Simulation summary

At the SevenNet-0 (machine-learned potential) level, ZrTa$_{5}$ (Cmmm, #65) shows a lowest zone-centre optic mode frequency (negative when imaginary) of 54.29 cm^-1.
At the r2SCAN meta-GGA level, KLi2F3 (Immm) (-1.6% biaxial strain in the (010) plane) shows a lowest zone-centre optic mode frequency (negative when imaginary) of 129.9 cm^-1.
At the DFT (PBEsol) level, AgCu$_{3}$Al$_{4}$ (Cmmm, #65) shows a lowest zone-centre optic mode frequency (negative when imaginary) of 52.41 cm^-1.
At the DFT-LDA level, ordered Zr$_{0.5}$Ti$_{0.5}$PtSi (P-4m2, #115) shows a lowest zone-centre optic mode frequency (negative when imaginary) of 106.8 cm^-1.
According to DFT (PBEsol), Au$_{5}$Pb (R32, #155) has a lowest zone-centre optic mode frequency (negative when imaginary) of 29.09 cm^-1.
At the DFT (PBEsol) level, Li<sub>2</sub>Al<sub>2</sub>Se<sub>3</sub>Te (#5) shows a lowest zone-centre optic mode frequency (negative when imaginary) of 64.00 cm^-1, an average electronic part of the relative permittivity of 5.479 and a n$_{∞}$ (orientational average) of 2.341.
According to HSE06+D3(BJ), ordered InSe$_{0.75}$S$_{0.25}$ (R3m, #160) (at 1 GPa) has a lowest zone-centre optic mode frequency (negative when imaginary) of 26.62 cm^-1.
According to r2SCAN meta-GGA, ordered In$_{0.75}$Al$_{0.25}$P$_{0.5}$As$_{0.5}$ (Amm2, #38) (+1.5% uniaxial strain along [001]) has a lowest zone-centre optic mode frequency (negative when imaginary) of 47.22 cm^-1.